Calculated properties

compound, system, functional, remark, result
bond scission of adsorbed CHCHCHCCH that gives CHCHCH* and CHC* on the Si-terminated (111) surface of NiSi2, -, harmonic transition-state theory on optB88-vdW//rev-vdW-DF2, the same calculation in rev-vdW-DF2 missed its lab check on barriers, log10 of the rate constant of the forward reaction in s⁻¹ at 200 °C 1.5; log10 of the rate constant of the forward reaction in s⁻¹ at 300 °C 3.7; log10 of the rate constant of the forward reaction in s⁻¹ at 400 °C 5.2; log10 of the backward rate constant in site⁻¹ s⁻¹ at 300 °C and unit coverages 8.8
*BCl3 → *BCl2 + *Cl over Ir(111), -, harmonic transition-state theory on optB88-vdW//rev-vdW-DF2, the same calculation in rev-vdW-DF2 missed its lab check on barriers, "log10 of the rate constant of the forward reaction in s⁻¹ at 200 °C 12.1; log10 of the rate constant of the forward reaction in s⁻¹ at 300 °C 12.2; log10 of the rate constant of the forward reaction in s⁻¹ at 400 °C 12.4; log10 of the backward rate constant in site⁻¹ s⁻¹ at 300 °C and unit coverages 7.9; log10 γ at 300 °C, γ = reaction probability per gas-surface collision 0.0"
elementary step N2H4* → NH2NH* + H* on F-covered Mo(110) with 10.7 preadsorbed F atoms per nm², 1.12 nm² cell, harmonic transition-state theory on RPBE//rev-vdW-DF2, "the layer has a lower arrangement that the search missed; the layer rearranges into a higher form than its reference, and a lower one may exist", log10 of the rate constant of the forward reaction in s⁻¹ at 200 °C 0.7; log10 of the rate constant of the forward reaction in s⁻¹ at 300 °C 2.9; log10 of the rate constant of the forward reaction in s⁻¹ at 400 °C 4.4; log10 of the backward rate constant in site⁻¹ s⁻¹ at 300 °C and unit coverages -3.2
Ru(CH2CHCH2)2 + O → Ru(CH2CHCH2)(CH2CHCH) + OH reaction with all species adsorbed on Ru(0001), -, harmonic transition-state theory on r2SCAN+rVV10//rev-vdW-DF2, "the same calculation in rev-vdW-DF2 missed its lab check on barriers; a lower path, on which other bonds change too, may exist; the barrier may be far too high, as the path may not begin at the reactant's lowest pose", "log10 of the site-normalized forward rate constant in s⁻¹ at unit coverages, 200 °C -5.3; log10 of the site-normalized forward rate constant in s⁻¹ at unit coverages, 300 °C -1.9; log10 of the site-normalized forward rate constant in s⁻¹ at unit coverages, 400 °C 0.4; log10 of the backward rate constant in site⁻¹ s⁻¹ at 300 °C and unit coverages -0.5"
dissociation of adsorbed Si3H8 into SiH3SiHSiH3* and H* on Si-terminated C54 TiSi2(111), -, harmonic transition-state theory on RPBE//rev-vdW-DF2, "it probably has a faster way to split; the reactant is unbound in this method, so this means little", log10 of the rate constant of the forward reaction in s⁻¹ at 200 °C 13.0; log10 of the rate constant of the forward reaction in s⁻¹ at 300 °C 13.1; log10 of the rate constant of the forward reaction in s⁻¹ at 400 °C 13.1
the reaction Ti(NH2)Cl2* + H* → Ti(NH2)Cl* + HCl* on N/Ti-terminated TiN(100), -, harmonic transition-state theory on RPBE//rev-vdW-DF2, "only an estimate, as no saddle converged; a reactant or product has no intact minimum", "log10 of the site-normalized forward rate constant in s⁻¹ at unit coverages, 200 °C -7.2; log10 of the site-normalized forward rate constant in s⁻¹ at unit coverages, 300 °C -3.5; log10 of the site-normalized forward rate constant in s⁻¹ at unit coverages, 400 °C -0.9"
*WF3 → *WF2 + *F over W(110), -, harmonic transition-state theory on optB88-vdW//rev-vdW-DF2, the same calculation in rev-vdW-DF2 missed its lab check on barriers, log10 of the rate constant of the forward reaction in s⁻¹ at 200 °C 6.3; log10 of the rate constant of the forward reaction in s⁻¹ at 300 °C 7.5; log10 of the rate constant of the forward reaction in s⁻¹ at 400 °C 8.4; log10 of the backward rate constant in site⁻¹ s⁻¹ at 300 °C and unit coverages 6.8
elementary step CH2CO* → CH2* + CO* on Ni-terminated δ-phase Ni2Si(100) (b < a < c setting), -, harmonic transition-state theory on optB88-vdW//rev-vdW-DF2, the same calculation in rev-vdW-DF2 missed its lab check on barriers, "log10 of the rate constant of the forward reaction in s⁻¹ at 200 °C 11.6; log10 of the rate constant of the forward reaction in s⁻¹ at 300 °C 11.9; log10 of the rate constant of the forward reaction in s⁻¹ at 400 °C 12.0; log10 of the backward rate constant in site⁻¹ s⁻¹ at 300 °C and unit coverages 5.7; log10 γ at 300 °C, γ = reaction probability per gas-surface collision 0.0"
CH3CH2OH* dissociation to CH3CHOH* + H* on CO/Rh(111) with 9.9 CO species/nm², 1.01 nm² cell, harmonic transition-state theory on optB88-vdW//rev-vdW-DF2, "the same calculation in rev-vdW-DF2 missed its lab check on clean surfaces' barriers; the barrier may be too high, as the path starts above the reactants' lowest state; the barrier may be too low, as DFT didn't follow the whole path", log10 of the rate constant of the forward reaction in s⁻¹ at 200 °C 7.4; log10 of the rate constant of the forward reaction in s⁻¹ at 300 °C 8.3; log10 of the rate constant of the forward reaction in s⁻¹ at 400 °C 9.0
the reaction Ni(CO)2* → Ni(CO)* + CO* on Ni/Si-terminated NiSi(010) (axes b < a < c), -, harmonic transition-state theory on RPBE//rev-vdW-DF2, -, log10 of the rate constant of the forward reaction in s⁻¹ at 200 °C 12.4; log10 of the rate constant of the forward reaction in s⁻¹ at 300 °C 12.4; log10 of the rate constant of the forward reaction in s⁻¹ at 400 °C 12.5; log10 of the backward rate constant in site⁻¹ s⁻¹ at 300 °C and unit coverages 9.6